Simulation summary

the reaction MoI3* → MoI2* + I* on Si-terminated Mo5Si3(110) | rev-vdW-DF2 (remark: this method missed its lab check; close to its periodic image, so may depend on the cell's size; the barrier may be too low, as DFT didn't follow the whole path) | intrinsic activation energy of the surface step, from the adsorbed reactant 0.33 eV
surface reaction SiH₃F(a) → SiH₃(a) + F(a) on the Si termination of HfSi(210) (unit cell axes b < c < a) | rev-vdW-DF2 (remark: this method missed its lab check) | intrinsic activation energy of the surface step, from the adsorbed reactant 0.53 eV | E_TS − E(gas-phase reactant) -0.88 eV
H atom transfer from adsorbed CH₂CHCHCH₂ to the Al-terminated Ni₂Al₃(101̄1) surface, leaving CH₂CHCHCH* | optB88-vdW//rev-vdW-DF2 (remark: the same calculation in rev-vdW-DF2 missed its lab check) | intrinsic activation energy of the surface step, from the adsorbed reactant 1.82 eV | E_TS − E(gas-phase reactant) -0.79 eV
Ir(Me-amd)(CO)₂* → Ir(CH₃NC(CH₃)NCH₂)(CO)₂* + H* on Ir(111) with 15.5 Zn nm⁻² preadsorbed, 1.61 nm² cell, Me-amd: N,N'-dimethylacetamidinate | rev-vdW-DF2 (remark: this method missed its lab check on clean surfaces' barriers) | intrinsic activation energy of the surface step, from the adsorbed reactant 1.61 eV | E_TS − E(gas-phase reactant) 0.31 eV | ΔΔE_TS (covered − clean, each vs. gas phase) 3.22 eV
reaction AlCpI* → AlI* + (Cp)* on Al/Cu-terminated η2-CuAl(001) (axes b < c < a) | rev-vdW-DF2 (remark: this method missed its lab check; an adsorbate has partly split; the saddle has no imaginary mode on a rigid slab) | intrinsic activation energy of the surface step, from the adsorbed reactant 0.21 eV
reaction Rh(CH2CHCHCH2)(Cp)* → Rh(Cp)* + CH2CHCHCH2* on Rh(211) precovered with 1.7 (Cp) per nm², surface cell area 1.78 nm² | optB88-vdW//rev-vdW-DF2 (remark: the same calculation in rev-vdW-DF2 missed its lab check on clean surfaces' barriers; the layer rearranges into a higher form than its reference, and a lower one may exist; the search may have missed a lower arrangement of the layer) | intrinsic activation energy of the surface step, from the adsorbed reactant 0.39 eV | E_TS − E(gas-phase reactant) -2.33 eV | ΔΔE_TS (covered − clean, each vs. gas phase) 1.37 eV
the reaction Mo(CH2CHCH2)Cp(CO)2* → Mo(CH2CCH2)Cp(CO)2* + H* on Mo(111) | rev-vdW-DF2 (remark: this method missed its lab check; the barrier may be far too high, as the path may not begin at the reactant's lowest pose) | intrinsic activation energy of the surface step, from the adsorbed reactant 0.88 eV | E_TS − E(gas-phase reactant) -4.01 eV
reaction Ru(CH2CHCHCH2)(PhEt)* → Ru(cyclo[C(CHCH3)CHCHCHCHCH])(CH2CHCHCH2)* + H* on Ru(0001) precovered with 7.5 O per nm², 1.59 nm² cell, PhEt: ethylbenzene | rev-vdW-DF2 (remark: this method missed its lab check on clean surfaces' barriers; an adsorbate's ring lies on the surface, and has nearly left its metal; an adsorbed state may be short-lived) | intrinsic activation energy of the surface step, from the adsorbed reactant 0.33 eV